formula  space group  system  expt.  method  calculated band gap Eg [eV]
monoclinic ZnBeSTe  #8  -0.8% biaxial strain in the (001) plane  -  HSE06@PBE  2.40
rhombohedral InBAsSb  #160  -  -  rev-vdW-DF2  0.00
monoclinic ordered Cd₀.₄Hg₀.₆Se₀.₄Te₀.₆  #8  -  -  revPBE  0.00
cubic HfSiO₄  #216  -  HfSiO4 (amorphous): band gap = 6.0 eV  GGA-PBE  4.75
ordered In₀.₅Ga₀.₅S  -  2D form, on the lattice of InGaSe2  -  PBE+SOC  1.26
cubic perovskite AlYO₃  -  at 20 GPa  -  HSE06@PBE  4.82
tetragonal ordered SrZr₀.₅Hf₀.₅O₃  #123  at 8 GPa  -  GGA-PBEsol  3.41
orthorhombic ordered Si₀.₅Sn₀.₅O₂  #65  -  -  RPBE  1.66
C  -  2D form, +4% uniaxial strain in its plane, at right angles to a shortest lattice vector, other dimensions held  -  GFN1-xTB (tight binding)  0.00
trigonal Ge₃C  #156  -1.6% biaxial strain in the (0001) plane  -  LDA  0.00
KNbO3  P4mm  -  -  PBE0@PBE  4.15
hexagonal GaN  #194  started as P63/mmc  GaN (hexagonal): band gap = 3.4 eV (298 K, direct, approximate)  HSE06@PBE  2.19
trigonal Ga₂HgLi₂As  #156  -  -  r2SCAN+rVV10  0.00
rhombohedral SnMn₃N  #166  at 8 GPa  -  LDA  0.00
cubic ordered In₀.₂₅Ga₀.₇₅Sb  #215  -1.5% biaxial strain in the (111) plane  unstrained In0.25Ga0.75Sb (alloy, F-43m): band gap = 0.5 eV (polycrystal, 300 K, electrical and optical)  optB88-vdW  0.00
monoclinic Zn₂As₂O₇  #12  -  -  vdW-DF2  1.22
VZrCN  R3m  -  -  r²SCAN  0.00
cubic TlCsCl₃  #225  -  TlCsCl3 (perovskite): optical gap = 2.5 eV (approximate)  GLLB-SC  1.72
rhombohedral ZrHfCN  #160  -2.25% biaxial strain in the (0001) plane  -  r2SCAN+rVV10  0.00
orthorhombic Sn₂CO₆  #21  -  -  GGA-PBE  1.69
hexagonal GaCaLi  #187  on the lattice of LiCaSn  -  r2SCAN+SOC  0.00
HfSrS₆  -  2D form  -  GGA-PBE  0.00
triclinic HfCa₄N₄  #2  +2% biaxial strain in the (100) plane  -  PBE0@PBE  2.81
hexagonal Cs₂Te  #194  -  Cs2Te (Pnma): band gap = 3.3 eV  HSE06@PBE  2.40